1. BiIn₂₄As₇O₅₆ in C2, No. 5: DFT-r2SCAN ΔH_f -1.66 eV per atom
2. Sr12Al14O33 in I-4, (310) surface: DFT-r2SCAN (remark: perhaps lowered by a distortion) surface energy per unit area 1.11 J/m2
3. Na₃₂Mn₇TaO₃₂ in P1, No. 1: r2SCAN+U bulk elastic modulus 57 GPa
4. HfCu₅Al₇ in Imm2, No. 44: DFT-r2SCAN charge-current spin polarization P_j (majority spin positive) 0.00 %, ħω_p (minimum over directions) 3.42 eV, largest principal value of the plasma frequency tensor 5.03 eV, ρ × λ 19.3 10⁻¹⁶ Ω m², resistivity–mean free path product along the most favorable axis 13.5 10⁻¹⁶ Ω m², product of bulk resistivity and mean free path along the least favourable axis 28.4 10⁻¹⁶ Ω m²
5. Y₃WO₇ in Cmcm, No. 63: r2SCAN+U modulus of rigidity 69 GPa, elastic modulus (E) 183 GPa
6. InHf4N3 in P63/mmc, (0001) surface: RPBE ΔE_O (RPBE) -2.93 eV, ΔE_C (RPBE) 1.35 eV, ΔE_C* − ΔE_O* (RPBE) 4.28 eV
7. Cs3Bi2I6Br3 in P-3m1, (01-12) surface: r2SCAN+rVV10 surface energy per unit area 0.19 J/m2
8. Y5AlS4 in I4/m: RPBE ΔE_N (RPBE) -0.84 eV
9. ZnIn2SnP4 in I-42m: the study of doping limits (r2SCAN+rVV10, against HSE06's band edges) n-type pinning energy below the CBM 0.28 eV, lowest Fermi level attainable by p-type doping, referenced to the VBM 0.35 eV, lower of the n-type and p-type doping limits 0.28 eV
10. melilite-type Ba₂ZnGe₂OS₆: DFT-HSE06 theoretical band gap E_g 3.36 eV
11. Sn5Se7 in P21/m, (001) surface: DFT-r2SCAN ionisation energy 5.44 eV
12. Tl₃Sb₂Cl₉ in Pnma, No. 62: DFT-r2SCAN r2SCAN electronic dielectric constant 4.31
13. LaV3O9 in P21/m: HSE06 (on a learned potential's structures, which DFT didn't relax again where its forces were small, with any size correction from that potential's own relaxations, and in HSE06's lattice) lowest barrier to long-range interstitial Cu migration with the HSE06 hybrid functional 0.344 eV
14. Y2Mn3RuGe4 in P-4m2: DFT-r2SCAN ρ_calc 6.87 g/cc, formation energy ΔE_cp relative to the most competing phases -7 meV atom⁻¹, cohesive energy (E_coh) 4.61 eV per atom, total DOS at the Fermi energy 0.30 per eV per atom
15. Sr₇Mg₁₆NiO₂₄ in P1, No. 1: PBE0 average volume per atom 12.1 A^3/atom
16. Ti₃C₂Sb(0001) surface in P6₃/mmc, No. 194: DFT-PBEsol work function 5.09 eV
17. TaNi₉Ge₂ in P4/mmm, No. 123: DFT-r2SCAN average volume per atom 11.3 A^3/atom
18. Ba3Zn5 in P63/mmc: r2SCAN+rVV10 magnetization M 0.00 μB/atom
19. BiSc₃S₆ in P2₁/m, No. 11, start: r²SCAN: GW (G0W0@r2SCAN) theoretical band gap E_g 2.73 eV
20. Ti₄Ta₂C₅ in C2/m, No. 12: DFT-r2SCAN magnetization M 0.00 μB/atom
21. MnNiSi in Pnma, No. 62: DFT-r2SCAN elongation of the Wulff shape 1.007, flatness of the crystal's equilibrium form 1.04, largest {hkl} Wulff area fraction 34 %, Wulff-shape surface energy Σγ_hkl A_hkl/ΣA_hkl 1.90 J/m2, formation energy of a 5 nm nanoparticle -0.349 eV per atom, Wulff shape sphericity Ψ 0.95
22. Cs2GeTe3 in C2/m: r2SCAN+rVV10 average volume per atom 44.0 A^3/atom
23. ZnSc₂S₄ in Fd3̄m, No. 227, neutral Zn monovacancy: DFT-r2SCAN change in total cell magnetization due to one vacancy 0.00 μB
24. YInTe₃ in R3m, No. 160: r2SCAN+rVV10 modulus of rigidity 16 GPa, elastic modulus (E) 40 GPa